When IrAl-on-IrAl(110) thermal ALD (Al/Ir-terminated starting surface, Ir(CH₂CHCH₂)(CO)₃ pulse then AlH(CH₃)₂ pulse) (doses: 10 Pa for 2 s then 100 Pa for 10 s, with 5 s purges) is calculated with a mean-field microkinetic model on r2SCAN+rVV10//rev-vdW-DF2 (worse than guessing on published processes) (remark: this model missed its lab check; growth from the precursor alone may be false; the model has no sink for the precursor's carbon, so any that stays limits growth; the cycles deposit an excess of the co-reactant's metal, with solid C favoured; the co-reactant alone keeps depositing its own metal), the net Al growth per cycle at 400 °C is 3.0 atoms/nm² and the net Ir growth per cycle at 400 °C is 0.15 atoms/nm².
We ran DFT (r2SCAN) on the asymmetric tilt boundary between (1̄ 7 6̄) and (2̄ 3 1̄) planes of two fcc Rh grains rotated by 33.3° about [111] (remark: not checked against measurements) and found that its grain boundary energy (γgb) is 1.63 J/m².
We ran transition-state theory on r2SCAN+rVV10 on one Xe atom on free-standing monolayer h-BN with a four-atom hole (one N and its three neighbours) whose 6 rim atoms are replaced by O (remark: not checked against measurements; rough, by a factor of ten or more; no tunnelling) and found that its base-10 logarithm of the membrane-crossing rate per opening in s⁻¹ from the gas phase at 1 bar and 25 °C is -48.8, its log10 of the permeation rate prefactor (s⁻¹ per pore, from the gas phase at 1 bar, 25 °C) is 5.2, its base-10 logarithm of the membrane-crossing rate per opening in s⁻¹ from the gas phase at 1 bar and 400 °C is -18.5 and its log10 of the permeation rate prefactor (s⁻¹ per pore, from the gas phase at 1 bar, 400 °C) is 5.4.
We ran optB88-vdW//r2SCAN+rVV10 on the reaction [C4H9S]* + W(CO)6 → [C4H9S]W(CO)5* + CO at a full inhibitor layer of butanethiol (bound by BuSH → C4H9S* + ½ H2; 5.6 per nm²), less one molecule per cell, on bare TiN(100) (1.78 nm² cell) (remark: not checked against measurements; a higher saddle may lie on the way; an unconfirmed saddle; the reference layer relaxed to a lower form) and found that its ΔETS (vs. separated reactants) is 2.44 eV.
We ran ωB97M-V//ωB97X-D3(BJ) on the gas-phase dissociative electron attachment e⁻ + SnMe(SiH3) → SnMe⁻ + SiH3 (remark: not checked against measurements) and found that its 0 K thermochemical threshold energy is 1.38 eV.
When the gas-phase silylation WBr5 + Si2H6 → W(SiH3)Br4 + SiH3Br is calculated with PW6B95-D3(BJ)//ωB97X-D3(BJ) (remark: not checked against measurements; strong spin-orbit coupling is left out), the enthalpy of activation at 298 K (doublet pathway, from separated reactants) is 86.2 kJ mol⁻¹.
We ran ωB97M-V//ωB97X-D3(BJ) on the splitting of a free MnCl(CO)₄ molecule into neutral Mn(CO)₄ and Cl fragments (remark: not checked against measurements; a ground state's spin is unsure) and found that its bond strength (BDE, 0 K) is 4.04 eV.
When a Sn monomer on Ru(0001) (unreacted with the surface) is calculated with RPBE (remark: the same calculation in r2SCAN+rVV10 missed its lab check), the E_bind vs. free atom (> 0 if bound) is 3.87 eV.